Calculated properties

According to r2SCAN, LiBa2Al(CN2)4 [P212121, #19] has a mean Bader charge (Li) of 0.89 e, a mean Bader charge (Ba) of 1.63 e, a mean Bader charge (Al) of 2.52 e, a mean Bader charge (C) of 1.74 e and a mean Bader charge (N) of -1.71 e.
According to r2SCAN, La2InAl5 [Amm2] has a field gradient Vzz (In) of -0.54 ×10²¹ V/m², a field gradient's asymmetry (In) of 0.87, a quadrupole coupling size (In) of 10.1 MHz and a highest NQR line (In) of 1.58 MHz.
According to r2SCAN+rVV10, C11H8N2 [Fdd2, #43] has an electrons per atom (filled shells, C 2p) of 2.8, a band centre from the valence band top (filled shells, C 2p) of -4.91 eV, an electrons per atom (filled shells, H 1s) of 0.7, a band centre from the valence band top (filled shells, H 1s) of -6.25 eV, an electrons per atom (filled shells, N 2p) of 3.3 and a band centre from the valence band top (filled shells, N 2p) of -4.38 eV.
At the r2SCAN level, KIn(SeO3)2 [Pnma, #62] shows an electrons per atom (filled shells, Se 4p) of 2.1, a band centre from the valence band top (filled shells, Se 4p) of -4.64 eV, an electrons per atom (filled shells, O 2p) of 4.9 and a band centre from the valence band top (filled shells, O 2p) of -2.40 eV.